First-principles data

With PBE+D3(BJ), we obtain for CdMgZn2Te4 [Pmm2] a cell volume per atom of 31.5 Å^3/atom.

Calculations on GaAlAs2 [Cm] (+1.5% uniaxial strain along [100], other dimensions held) with HSE06@PBE yield a theoretical band gap E_g of 1.68 eV.

Calculations on ordered Ge0.25Si0.75O2 [C2, no. 5] with DFT-PBEsol yield a smallest first-neighbour distance of silicon of 1.618 Å and a longest Si–X distance (X = first-shell neighbor) of 1.630 Å.

With DFT-PBEsol, we obtain for B2 ruthenium aluminide [Pm-3m, no. 221] ((001) biaxial strain, ε = -2.4%) a D(E) averaged from about 0.2 eV below to about 0.2 eV above E_F of 0.736 states/eV per atom, a mean magnitude of the group velocity on the Fermi surface of 5.832 10⁵ m/s, an energy relative to the unstrained structure of 17.75 meV/atom and a mean in-plane stress σ_∥ (positive = tensile) of -9.016 GPa.

Calculations on ordered CdSe0.5Te0.5 [R-3m, no. 166] with DFT-PBEsol (remark: doubtful: it includes the strain energy of another functional's geometry) yield a ΔH_f of -0.31 eV per atom.

Calculations on silver tetrachlorogallate (AgGaCl4) [C2/m, no. 12] with PBE+D3(BJ) yield a density of 3.856 g/cm3, an average nearest-neighbor distance of 2.437 Å, a lattice parameter along the a axis of 11.72 Å, a unit cell dimension b of 3.590 Å, a c-axis length of 6.751 Å and an angle β between the conventional lattice vectors a and c of 104.4 degrees.

Calculations on LiScS2 [R-3m] (-2% biaxial strain in the (0001) plane) with PET-OMAD-S+D3(BJ) (machine-learned potential) (remark: without LO-TO splitting) yield a highest optical phonon frequency at Γ of 394 cm^-1.

Calculations on Cl3P3Pb2Ti2 [P-6m2, no. 187] (external pressure of 1 GPa) with vdW-DF-C09 yield a theoretical band gap E_g of 0.00 eV.

With DFT-PBE, we obtain for dinickel boride (Ni2B) [I4/mcm, no. 140] ((110) biaxial strain, ε = -1%) an out-of-plane strain ε_⊥ for the (110) orientation of 0.802 %.

With DFT (LDA), we obtain for ordered Si0.5Ge0.5 [Pmma, no. 51] a cell volume per atom of 20.6 Å^3/atom.

With PBEsol+U, we obtain for rutile nickel fluoride a theoretical min. direct gap of 4.681 eV. As measured, it has a band gap of 9.0 eV.

Calculations on Sr2Pd5Cd5 [P-6m2] with PET-OMAD-S (machine-learned potential) (remark: without LO-TO splitting) yield a highest optical phonon frequency at Γ of 233 cm^-1.

With DFT-PBEsol, we obtain for NbMoN2 [P-6m2] (at 5 GPa) a lattice parameter along the a axis of 2.880 Å, a c-axis length of 11.19 Å, a density of 8.967 g/cm3, an average nearest-neighbor distance of 2.165 Å, a smallest first-neighbour distance of nitrogen of 2.148 Å and a longest N–X distance (X = first-shell neighbor) of 2.198 Å.

Calculations on SnGePb4 [P3m1] (at 0.5 GPa) with PBE+D3(BJ) yield a D(E) averaged from about 0.2 eV below to about 0.2 eV above E_F of 0.218 states/eV per atom.

Calculations on BiSbTe3 [R3m, no. 160] with revPBE+D3(BJ) (remark: doubtful: the gap is so narrow that the bands may be crossed or inverted) yield a theoretical band gap E_g of 0.10 eV.

With DFT-r2SCAN, we obtain for a freestanding sheet of ordered AlSe0.5S0.5 (biaxial strain ε_∥ = +1%) an electron affinity (EA) of 3.87 eV.